With DFT (PBEsol), we obtain for Fe-substituted wurtzite GaN (8.33% cation-site substitution) (stress-free, one quasi-random Ga44Fe4N48 cell) (remark: the same calculation in r2SCAN+rVV10 missed its lab check; the gap is narrow, which makes responses unsure) a high-frequency dielectric constant perpendicular to the c axis of 6.44 and an ε∞,∥ of 6.66.
With r²SCAN+rVV10, we obtain for the band of the Si-H stretch of SiH bonded to three Si (2 modes per cell) at the reacting site after the step Cl* + H* → HCl(g) (at two bonded surface atoms (Si-Cl and Si-H)) on otherwise H-covered Si(110) (1.3 nm² cell) (remark: the product may have lower forms) a harmonic freq. (intensity-weighted avg.) of 2141 1/cm, a band position with Morse anharmonic correction of 2060 1/cm and a vibrational wavenumber in the harmonic approximation with hydrogen exchanged for deuterium of 1539 1/cm.
Calculations on the gas-phase oxidative addition MoI4 + SiH4 → MoH(SiH3)I4 with r²SCAN-D4//ωB97X-D3(BJ) (remark: the same calculation in ωB97M-V missed its lab check on transition metals' reaction enthalpies; a species has a lower, rearranged form) yield a heat of reaction ΔH at 298 K of 139.8 kJ/mol.
Calculations on the gas-phase dissociation SeF → Se + F with ωB97M-V//ωB97X-D3(BJ) (remark: not checked against measurements) yield a 0 K bond dissociation energy of 3.44 eV.